Simulation summary

[LDA] pyrite-type FeTe2 (Pa-3), (001) surface, 6.2 Å film: electron affinity = 4.72 eV
[r²SCAN] MgAlFe2Ni4C2 (I4/mmm, #139) (remark: doubtful: a missing or small moment may come from starting with too little spin, or none): bulk modulus B = 218 GPa
[r²SCAN] Y8AsP3Te4 (R-3m, #166), Sc_Y (next to 1 As, 2 P and 3 Te), site fraction 1/16: substitution energy = 0.58 eV
[SCAN+rVV10] B5P3AsSb (R3m, #160), Ge_P (site 3 of 3), site fraction 1/12: computed maximum gap around the Fermi energy = 0.679 eV, computed HOMO-LUMO energy gap ΔEHL = 0.000 eV
[GGA-PBEsol] W2Ir3Zn (P4/mmm, #123), V_Ir^× (next to 4 Ir, 4 W and 4 Zn), 24-atom supercell, referenced to the pure elements: formation enthalpy = 2.50 eV
[WC] zinc-blende BP (F-43m), Te substituting for B, 1 in 27 (remark: doubtful: it includes the strain energy of another functional's geometry): substitution energy = 7.20 eV
[GGA-PBEsol] HfNbInC (P-3m1, #164): lowest optical phonon frequency at Γ (imaginary shown as negative) = 58.47 cm^-1
[r²SCAN] Fe5Ni6Cu (Cmmm): mean density of states in a window of roughly ±0.4 eV centred on EF = 0.613 states/eV per atom, spin polarization around the Fermi energy = -56.86 %, maximum spin magnetic moment on a single atom = 3.128 Bohr magnetons
[PET-OMAD-S (machine-learned potential)] InGa3PAs3 (R3m, #160), P_Ga^× (site 2 of 3), 32-atom supercell, referenced to the pure elements: formation enthalpy = 2.04 eV
[HSE] InGa2Al5N8 (P-4m2, #115), V_Ga^×, supercell of 32 atoms: average outward movement of the atoms coordinating the defect site = 0.192 Å, largest host-atom relaxation distance = 0.281 Å
[HSEsol] CaZn3Al (100) (I4mm, #107), 10.4-Å-thick slab: computed VBM–CBM gap = 0.00 eV
[HSE] In4Se3S, P substituting for S (site 2 of 2) in a sheet, 1 in 4: E_vac − E_VBM = 6.31 eV